Simulation summary

Within r2SCAN+rVV10, Pnma Co2Si(001) on I41/amd Sn(110) is found to have a separation work of 2.62 J/m^2, a minimum interfacial distance of 2.44 angstrom and a junction contact potential of 0.405 eV.

Within r2SCAN+rVV10, Rh(111) on HfO2(110) (polar orthorhombic hafnia structure) (remark: this method failed a lab check: a work of adhesion's change between two substrates) is found to have an ideal work of separation (W_sep) of 1.86 J/m^2, an interfacial work of adhesion (bounded above by 2γ of the metal) of 1.86 J/m^2 and a wetting angle of 108 deg.

P-4m2 AlInAs2(001) [zincblende (100)] on C2/c Li3TaO4(001) was studied in r2SCAN+rVV10, where its separation work equals 0.853 J/m^2, its minimum interfacial distance equals 2.15 angstrom and its interfacial dipole energy equals 0.557 eV.

Fdd2 Au2O3(100) on P63/mmc WSe2(0001) was studied in r2SCAN+rVV10, where its separation work equals 0.462 J/m^2, its minimum interfacial distance equals 2.88 angstrom and its interfacial dipole energy equals 1.11 eV.

Within r2SCAN+rVV10, Cu(111) on Y2Si2O7(110) (thortveitite structure) (remark: this method failed a lab check: a work of adhesion's change between two substrates) is found to have an ideal work of separation (W_sep) of 0.870 J/m^2, an interfacial work of adhesion (bounded above by 2γ of the metal) of 0.866 J/m^2 and a wetting angle of 122 deg.

PbZrO₃(100) [Pbam] with a ScNiSb(110) [F4̄3m] overlayer, fit 2 was studied in r2SCAN+rVV10, where its separation work equals 0.811 J/m^2, its minimum interfacial distance equals 2.01 angstrom and its interfacial dipole energy equals 0.309 eV.

Al₂O₃(011̄2) [R3̄c] with a BeS(110) [F4̄3m] overlayer was studied in r2SCAN+rVV10, where its separation work equals 1.32 J/m^2, its minimum interfacial distance equals 1.64 angstrom and its interfacial dipole energy equals 1.86 eV.

Within r2SCAN+rVV10, Fd-3m Ge(110) on Pm-3m Mg3NF3(100), fit 2 is found to have a separation work of 0.484 J/m^2, a minimum interfacial distance of 2.05 angstrom and an interfacial dipole energy of 1.79 eV.

YH₂(111) [Fm3̄m] with a Na(100) [Im3̄m] overlayer, fit 4 was studied in r2SCAN+rVV10, where its separation work equals 0.440 J/m^2, its minimum interfacial distance equals 2.37 angstrom and its junction contact potential equals -0.205 eV.

Within r2SCAN+rVV10, WSe₂(0001) [P6₃/mmc] with a CuScO₂(101̄0) [P6₃/mmc] overlayer is found to have a separation work of 0.388 J/m^2, a minimum interfacial distance of 2.76 angstrom and an interfacial dipole energy of 0.0486 eV.

Within r2SCAN+rVV10, SnO₂(100) [P4₂/mnm] with a KBr(100) [Fm3̄m] overlayer, fit 3 is found to have a separation work of 0.339 J/m^2, a minimum interfacial distance of 2.80 angstrom and an interfacial dipole energy of -1.68 eV.

MoTe₂(0001) [P6₃/mmc] with a Rb₂ZnCl₄(001) [Pnma] overlayer was studied in r2SCAN+rVV10, where its separation work equals 0.224 J/m^2, its minimum interfacial distance equals 3.57 angstrom and its interfacial dipole energy equals -0.216 eV.